First-principles data

Task: estimate the optB88-vdW result for ZrSi4C5 [P3m1, trigonal].
Answer: formation energy -0.14 eV per atom

Task: estimate the r2SCAN result for Ga2BN2P [Imm2, orthorhombic] (-1% strain applied along the [001] axis).
Answer: lowest optical phonon at the zone centre (negative if imaginary) 187.9 cm⁻¹, mean lattice thermal conductivity at 300 K 87.15 W/(m K) and mean lattice thermal conductivity at 300 K with a single isotope of each element 93.61 W/(m K)

Q: What does B1WC give for ordered In0.8Al0.2N [Imm2, orthorhombic]?
A: The calculated smallest direct gap is 0.999 eV.

Q: What does SevenNet-0 (machine-learned potential) give for Ga2Te3 [P21/m, monoclinic]?
A: The lowest optical phonon at the zone centre (negative if imaginary) is 23.07 cm⁻¹.

Task: estimate the HSE06 result for Ba2CoZnN [P4/mmm, tetragonal].
Answer: calculated band gap 0.00 eV

Task: estimate the PBEsol result for Ca2WS5 [C2, monoclinic].
Answer: hole mass (harmonic mean over directions) 1.258 m_e, shear modulus (Hill average) 8.41 GPa, Young's modulus (Hill average) 23.10 GPa, Poisson's ratio (Hill average) 0.373 and longitudinal speed of sound in a polycrystal 3.470 km/s

Task: estimate the HSE06 result for Sc2SbBi [P63/mmc, hexagonal].
Answer: formation energy -1.01 eV per atom

Task: estimate the r2SCAN result for CoAsS [Pmn21, orthorhombic] (+2.4% shear, axes [010] and [001]).
Answer: energy relative to the unstrained cell 3.476 meV/atom and shear stress 3.156 GPa

Task: estimate the MS0 result for HPbSeCl [C2/m] (+3% biaxial strain in the (001) plane).
Answer: calculated band gap 1.99 eV

Q: What does HSE12+SOC give for Ag2CdPbS2Se2 [Fmm2, orthorhombic] (+1.2% shear, axes [100] and [010]) (remark: doubtful)?
A: The calculated band gap is 0.53 eV.

Q: What does r2SCAN give for TiPtHg [P4/nmm, tetragonal]?
A: The volume is 17.8 Å³ per atom.

Q: What does PET-OMAD-S (machine-learned potential) give for NaGaSnO4 [I-4, tetragonal] (remark: without LO-TO splitting)?
A: The highest zone-center phonon frequency is 738 cm⁻¹.

Q: What does PBEsol give for Bi6O8S [R-3, rhombohedral]?
A: The mean electron effective mass is 0.40 electron masses.

Task: estimate the PBEsol+DMFT result for NiSn [P63/mmc] (+1.5% uniaxial strain along [0001]).
Answer: largest lasting moment of a d shell in the paramagnet 0.059 μB, largest instantaneous moment of a d shell 0.971 μB and mass enhancement of the quasiparticles 1.217

Q: What does MACE-MPA-0 (machine-learned potential) give for Ir5Al4Ge [P4/mmm, tetragonal]?
A: The lowest optical phonon at the zone centre (negative if imaginary) is 20.42 cm⁻¹.

Q: What does PBEsol give for CsZn4P2As [P4/mmm]?
A: The volume is 21.3 Å³ per atom.

Task: estimate the HSE06 result for GaBAsSb [I212121, orthorhombic].
Answer: density 5.710 g/cm³, mean distance to the nearest neighbour 2.258 Å, lattice constant a 5.470 Å, lattice constant b 5.520 Å, lattice constant c 10.68 Å and mean distance from As to its 2 nearest neighbours 2.131 Å

Task: estimate the r2SCAN result for CuV2Te4 [C2/m, monoclinic].
Answer: density of states within about 0.2 eV of the Fermi level 0.412 states/eV per atom, spin polarisation near the Fermi level 25.21 % and largest spin moment on one atom 2.093 μB

Task: estimate the r2SCAN result for KNa2P [Fm-3m, cubic].
Answer: calculated band gap 1.65 eV

Task: estimate the r2SCAN result for hcp Cd [P63/mmc, hexagonal] (-1.5% strain applied along the [11-20] axis) (remark: doubtful).
Answer: mean Fermi velocity 12.41 10⁵ m/s

Q: What does HSE06 give for ZnS [P3m1, trigonal]?
A: The lowest optical phonon at the zone centre (negative if imaginary) is 33.72 cm⁻¹.

Q: What does PBEsol give for La2AuSb [P4/mmm, tetragonal]?
A: The lowest optical phonon at the zone centre (negative if imaginary) is 21.94 cm⁻¹.

Task: estimate the HSE06 result for La2RhTe [R-3m] (remark: without LO-TO splitting).
Answer: highest zone-center phonon frequency 147 cm⁻¹

Task: estimate the HSE06+D3(BJ) result for Zr2S2SeTe [P3m1] (+1.5% biaxial strain in the (0001) plane, other dimensions held).
Answer: density of states within about 0.2 eV of the Fermi level 0.158 states/eV per atom, energy relative to the unstrained cell 4.974 meV/atom and mean in-plane stress, positive in tension 2.184 GPa